First-principles data

| Compound | Symmetry | Functional | g(EF) [per eV per atom] |
|---|---|---|---|
| Au5Sb | C2/m | r²SCAN | 0.29 |
| HoZn | Pm-3m | r²SCAN | 0.99 |
| Y5Sc2 | #15 | r²SCAN | 0.89 |
| Zr5Ru3 | #123 | r²SCAN | 0.65 |
| MoNi2Si2 | #127 | r²SCAN | 0.13 |
| Ce2Rh3Sn5 | #36 | r²SCAN | 0.88 |
| CaRhIrAs2 | I-4m2 | r²SCAN | 0.38 |
| Zr6NiAs2 | P-62m | r²SCAN | 0.73 |